SrNi2Si2 (space group I4/mmm) by HSE -> lowest zone-center optical phonon frequency (negative if imaginary) 93.65 cm^-1
tetragonal AgAl3P2Te2 (space group No. 115) by r²SCAN -> lowest zone-center optical phonon frequency (negative if imaginary) 32.93 cm^-1, κ_l,avg (300 K) 3.340 W/m·K, lattice contribution to the thermal conductivity normal to the c axis at 300 K 4.544 W/m·K, lattice thermal conductivity κ_L along c at 300 K 0.932 W/m·K, mean κ_lat of the monoisotopic crystal at T = 300 K 3.362 W/m·K